DFT results

HSE06+D3 predicts that C₃H₅N₉ in P1̄, triclinic (+1.5% biaxial strain in the (001) plane) has a lattice parameter along the a axis of 4.961 Å, a unit cell dimension b of 5.968 Å, a c-axis length of 11.94 Å, a ρ_calc of 1.633 g/cm³, an average nearest-neighbor distance ⟨d_NN⟩ of 1.185 Å and a d_min(N–first shell) of 1.016 Å.
PBEsol+SOC gives Cs₂MnFeC₆N₆ in Fm3̄m, cubic a calculated E_gap of 1.80 eV.
DFT (PBEsol) gives Ag₂Li₂TiS₄ in I4̄2m, tetragonal a static k value of 8.1.
optB88-vdW gives C14 YOs₂ (+3.6% biaxial strain in the (0001) plane) a DOS near E_F (about ±0.4 eV) of 1.035 states/eV per atom, a strain energy of 31.44 meV per atom and a ⟨σ_∥⟩ (tension positive) of 8.130 GPa.
DFT (PBEsol) gives TaNbN in Cm (+1.5% biaxial strain in the (001) plane, other dimensions held) (remark: doubtful) a strain energy of 11.19 meV per atom.
SOGGA predicts that VCu3 in Pm-3m has a net spin moment of 0.73 μB/atom.
DFT (r2SCAN) predicts that UReB₃ in P6₃/mmc, hexagonal (+2.4% uniaxial strain along [11-20], other dimensions held) has a lowest Γ-point phonon frequency excluding acoustic modes (imaginary reported as negative) of 118.4 cm⁻¹.
DFT (PBEsol) gives Co₃CuAl₄ in P4/mmm, tetragonal an E_form of -0.53 eV atom⁻¹.